Computed values

## SnSSe [Pbcm]
LDA results
energy relative to the Ima2 order with 71% unlike pairs: -4.227 meV/atom